First-principles data

tetragonal GaAs in I4/mmm / r²SCAN / incompressibility 59 GPa; vs experimental value: GaAs (phase not stated): bulk modulus = 75.5 GPa (298 K, cubic, from single-crystal elastic constants)
orthorhombic Rb3Au4 in Cmcm / PBEsol / incompressibility 28 GPa
monoclinic Ba2PrV3O11 in P21/c / r2SCAN+U / incompressibility 70 GPa
orthorhombic LaIrIn2 in Pbcm / r²SCAN / incompressibility 89 GPa
YFe8Al4 in I4/mmm / r²SCAN / incompressibility 121 GPa
orthorhombic Sr3AsP in Pnma / r²SCAN / incompressibility 40 GPa
Ac4P3S in Cmmm / r2SCAN+rVV10 / incompressibility 74 GPa
orthorhombic LaNiSi2 in Cmcm / PBEsol / incompressibility 120 GPa
orthorhombic Ti3TlN in Cmcm / r²SCAN / incompressibility 141 GPa
monoclinic MgFe2Mo2O8Cl2 in C2/m / r2SCAN+U / incompressibility 58 GPa
tetragonal CrSbO4 in I41md / r²SCAN / incompressibility 222 GPa
cubic NbRu3C in Pm-3m / r²SCAN / incompressibility 302 GPa
SrY2Si3O10 in P-1 / r²SCAN / incompressibility 98 GPa
rhombohedral AgSnSe2 in R-3m / r2SCAN+rVV10 / incompressibility 72 GPa
orthorhombic Ni4Si in Cmmm / r²SCAN / incompressibility 230 GPa
tetragonal Fe4Ni5 in P4/mmm / r²SCAN / incompressibility 200 GPa